Mg_Al substitution at the (112)[1-10] STGB in θ-CuAl2 (with 1.21 solute atoms per square nanometre) was studied in r²SCAN (remark: not checked against measurements; may include another fault beside the boundary; a lower structure may exist), where its energy of segregation from the same kind of site in bulk CuAl2 to the most stable site (negative if bound) equals -0.37 eV.
Within rev-vdW-DF2, Mo(CH2CHCH2)4 adsorbed on CO-precovered Mo(110) with 9.1 CO per nm² (periodic surface cell of 1.75 square nanometres) (remark: includes a transfer of charge that depends on the cell, and is probably overstated) is found to have a largest Mo-C bond length inside the adsorbate of 2.40 Å and a longest C-C bond length in the adsorbate of 1.41 Å.
Within rev-vdW-DF2, CH3CH(CH3)NCHCHNC(CH3)CH3 on the Ni/Si-terminated NiSi(010) surface (b < a < c setting) is found to have a d_min(C–Si), adsorbate C to surface Si of 1.98 Å, a d_min(N–Si), adsorbate N to surface Si of 1.73 Å, a d_min(C–Ni), adsorbate C to surface Ni of 2.17 Å, a longest C-C bond length in the adsorbate of 1.54 Å and a largest C-N bond length inside the adsorbate of 1.50 Å.
Within LDA, polar orthorhombic (Pca21) HfO2 with Y on 6.25% of the cation sites and Nb on 6.25% of the cation sites ((001) film at -2% biaxial strain, one quasi-random Hf28Y2Nb2O64 cell, uniform polarization reversal with oxygen crossing the cation planes, through Pbcm) (remark: the same calculation in r2SCAN+rVV10 missed its lab check; real films switch at far lower fields) is found to have a forward intrinsic coercive field (maximum-slope estimate from the switching path) of 21.9 MV/cm and an intrinsic coercive field for backward switching, from the steepest slope of the energy path of 22.8 MV/cm.
ZnO:Ti (P6_3mc, N_Ti = 5.9×10²⁰ cm⁻³, substitutional on 1.39% of the Zn sublattice) (periodic neutral impurities, r2SCAN lattice of the undoped host, spin-orbit coupling neglected) was studied in r²SCAN (remark: not checked against measurements), where its dopant-induced energy shift of the lowest-lying state split from the valence-band edge equals -0.307 eV, its spectral weight carried by the lowest component of the split valence band maximum equals 17 %, its shift caused by doping in the second lowest of the levels split from the top of the valence band equals 0.057 eV and its share of the valence-band-edge spectral weight in the second-lowest split level equals 74 %.
Within r2SCAN+rVV10, a rearranged form of bare C54-TiSi2(001), after adsorbing 23.0 F per nm² (1.57 nm² cell) (remark: a rebuilt layer, which a real surface needn't reach; r2SCAN+rVV10's magnetism here may be an artefact) is found to have a mean net atomic charge (Bader) before modification, surface Ti that gains 3 added F neighbors of 1.24 e, an average Bader charge on surface Ti atoms with 3 added F, after surface modification of 1.49 e, a mean interatomic distance prior to modification along the retained back-bonds to Si and Ti neighbours, for surface Ti later bound to 3 newly introduced F of 2.623 Å and an average length of intact back bonds to Si and Ti after modification, for surface Ti bonded to 3 added F of 2.610 Å.
An O atom (bonded to C and Hf, and to Ru of the surface; one of 3 alike) of intact adsorbed Hf(OiPr)4 on clean Ru(0001) (θ = 0.63 nm⁻²) was studied in r2SCAN ΔSCF on r2SCAN+rVV10 geometries (remark: not checked against measurements), where its core-level O 1s binding-energy shift (relative to O bonded to C and Hf in gaseous Hf(OiPr)4, after adding the adsorbate-free surface's work function) equals -0.42 eV, its initial-state part of the O 1s shift (relative to O bonded to C and Hf in gaseous Hf(OiPr)4, after adding the adsorbate-free surface's work function) equals 1.94 eV and its final-state (screening) part of the O 1s shift (relative to O bonded to C and Hf in gaseous Hf(OiPr)4, after adding the adsorbate-free surface's work function) equals -2.36 eV.
An O atom (bonded to 4 Zn; 3.09 Å from the defect) at an O vacancy with one H 3.7 Å away (charge -1; as H on metal; the missing O was bonded to 4 Zn; the metals nearest to the vacant site are Zn at 1.3 Å, Zn at 1.7 Å, Zn at 1.7 Å, Zn at 2.8 Å and In at 3.3 Å) in amorphous indium zinc oxide with an atomic In:Zn ratio of 1:3 was studied in r²SCAN (remark: such values missed their lab check; a learned potential made the glass; it may ionize in a larger cell; metals trap two of the electrons, and in HSE06 such forms are almost never as stable as charge +1; includes a lasting rearrangement of the glass), where its ¹⁷O quadrupole coupling constant (C_Q) equals 2.05 MHz and its asymmetry ηQ of the quadrupole coupling tensor equals 0.74.
An O atom (neighbours Ga at 1.90 Å (which has 4 O), Zn at 2.04 Å (4 O), Zn at 2.19 Å (4 O), In at 2.21 Å (5 O); 2.19 Å from the defect) at an O vacancy (charge 0; the missing O was bonded to 3 In and 1 Zn; nearest metals In at 2.2 Å, In at 2.3 Å, Zn at 2.4 Å, Zn at 3.2 Å and Zn at 3.2 Å) in amorphous indium gallium zinc oxide with an atomic ratio of In:Ga:Zn = 2:1:3 was studied in r2SCAN ΔSCF (remark: not checked against measurements; a learned potential made the glass; it may ionize in a larger cell; includes a lasting rearrangement of the glass), where its O 1s XPS binding energy shift vs. the mean over O atoms in the defect-free film equals 0.48 eV.
Niobium at the hafnium position complexed with yttrium at the hafnium position in monoclinic hafnium oxide (charge -1, spin 1/2, about C1 symmetry, nucleus: O with 3 Hf at 2.10 to 2.28 Å and 1 Nb at 2.22 Å, 2.22 Å from the atom with the most spin) was studied in DD-PBE0 on HSE06 geometries (remark: the sign means little, as η is near 1), where its nuclear quadrupole coupling constant of ¹⁷O equals 1.10 MHz.
A Ga atom (bonded to 4 O at 1.79 to 1.92 Å) in amorphous indium gallium oxide with an atomic In:Ga ratio of 1:5 (undefected host, quenched structure no. 3) was studied in HSE06 on r2SCAN geometries (remark: such values missed their lab check; a learned potential made the glass), where its ⁷¹Ga C_Q equals 15.1 MHz.
Within HSE, antimony at the indium position in indium phosphide (lowest-energy configuration for each charge state) is found to have an isotropic elastic dipole in charge state +1 with the Fermi level at the VBM (positive for lattice expansion) of 3.6 eV.
Within r2SCAN + one-dimensional multiphonon theory with HSE06 coupling, Ca on Sn's site in rutile SnO2 (space group P42/mnm) (net spin 1 μB at charge -1 and 0 μB at charge -2) (remark: from an extrapolated curve; near or past the s-wave limit, so it only shows fast capture; such values missed their lab check badly, and real capture can be far faster) is found to have a direct NMP hole capture cross section, 300 K, charge state -2 of 1.4e-13 cm².
Germanium at the zirconium position complexed with germanium at the zirconium position in monoclinic zirconia (space group P21/c) (charge +1, spin 1/2, about Ci symmetry, nucleus: Zr with 7 O at 2.05 to 2.30 Å, 4.52 Å from the atom with the most spin, mean of 2 alike) was studied in r2SCAN on HSE06 geometries, where its ⁹¹Zr quadrupole coupling constant CQ equals -26.7 MHz and its Voronoi spin population of the atom equals 0.000 electrons.
the reaction Mo((CH3)3CN)2(N(CH3)2)2* → Mo((CH3)3CN)2(N(CH3)2)* + N(CH3)2* on Si-terminated tetragonal MoSi2(112) precovered with 4.8 CH3 per nm² (periodic surface cell of 1.65 square nanometres) was studied in harmonic transition-state theory on optB88-vdW//rev-vdW-DF2 (remark: the same calculation in rev-vdW-DF2 missed its lab check on clean surfaces' barriers; the surface itself rearranges; the layer rearranges into a higher form than its reference, and a lower one may exist; may be too fast, as any rise to the separated fragments isn't counted), where its log10 of the forward rate constant in s⁻¹ at 200 °C equals -12.6, its log10 of the forward rate constant in s⁻¹ at 300 °C equals -9.1, its log10 of the forward rate constant in s⁻¹ at 400 °C equals -6.6 and its log10 of the reactive sticking coefficient at 300 °C, neglecting site blocking by the layer equals -20.8.
A free-standing 2.99 nm thick (0001) film of Cu2Al3 (space group P-3m1) (30 atomic layers, both faces Al-terminated and cut 0.95 Å above the next Cu layer, 300 K, current along [11-20]) was studied in r²SCAN (remark: not checked against measurements; magnetic here, unlike the bulk, perhaps spuriously; another spin state competes), where its conductance per unit width in the ballistic limit (Fermi energy shifted by -0.2 eV) equals 22.3 G₀/nm, its conductance per unit width in the ballistic limit (Fermi energy shifted by -0.1 eV) equals 22.1 G₀/nm, its conductance per unit width in the ballistic limit (Fermi energy shifted by +0.1 eV) equals 19.8 G₀/nm and its conductance per unit width in the ballistic limit (Fermi energy shifted by +0.2 eV) equals 19.0 G₀/nm.